Calculated properties

[r²SCAN] Ga₂FeSe₂S₂ (space group C2, no. 5): mean Bader charge (Fe) = 1.03 e, mean Bader charge (Ga) = 1.19 e, mean Bader charge (Se) = -0.77 e, mean Bader charge (S) = -0.94 e
[r²SCAN] IrHfInO₆ (space group P4₂nm, no. 102): mean Bader charge (In) = 2.01 e, mean Bader charge (Hf) = 2.74 e, mean Bader charge (Ir) = 2.13 e, mean Bader charge (O) = -1.15 e
[r²SCAN] KH₃As₄O₁₂ (space group P1, no. 1): mean Bader charge (K) = 0.91 e, mean Bader charge (H) = 0.64 e, mean Bader charge (As) = 2.87 e, mean Bader charge (O) = -1.19 e
[r2SCAN+U] Co₄YbO₈ (space group C2/m, no. 12): mean Bader charge (Yb) = 2.20 e, mean Bader charge (Co) = 1.54 e, mean Bader charge (O) = -1.04 e
[r²SCAN] ordered Na₀.₂₅Li₀.₇₅PaO₃ (space group Im-3, no. 204): mean Bader charge (Na) = 0.90 e, mean Bader charge (Li) = 0.92 e, mean Bader charge (Pa) = 2.97 e, mean Bader charge (O) = -1.29 e
[r²SCAN] Mg13In16 (space group I-43m): mean Bader charge (Mg) = 1.34 e, mean Bader charge (In) = -1.09 e
[r2SCAN+rVV10] TaOIBrCl (space group C2/m, no. 12): mean Bader charge (Ta) = 2.57 e, mean Bader charge (O) = -1.18 e, mean Bader charge (I) = -0.31 e, mean Bader charge (Br) = -0.55 e, mean Bader charge (Cl) = -0.53 e
[r²SCAN] NdKP₄O₁₂ (space group P2₁, no. 4): mean Bader charge (K) = 0.90 e, mean Bader charge (Nd) = 2.42 e, mean Bader charge (P) = 3.88 e, mean Bader charge (O) = -1.57 e
[r²SCAN] ordered Mg₀.₂Zn₀.₈Ga (space group C2/m, no. 12): mean Bader charge (Mg) = 1.49 e, mean Bader charge (Zn) = -0.13 e, mean Bader charge (Ga) = -0.19 e
[r2SCAN+U] FeVP₄O₁₄ (space group P1, no. 1): mean Bader charge (Fe) = 2.10 e, mean Bader charge (V) = 2.50 e, mean Bader charge (P) = 3.89 e, mean Bader charge (O) = -1.44 e
[r2SCAN+rVV10] ordered Ba₂SeI₀.₅Br₀.₅ (space group P2/m, no. 10): mean Bader charge (Ba) = 1.27 e, mean Bader charge (Se) = -1.58 e, mean Bader charge (I) = -0.97 e, mean Bader charge (Br) = -0.94 e
[r2SCAN+rVV10] YLa₂P₃ (space group P-3m1, no. 164): mean Bader charge (La) = 1.70 e, mean Bader charge (Y) = 1.87 e, mean Bader charge (P) = -1.76 e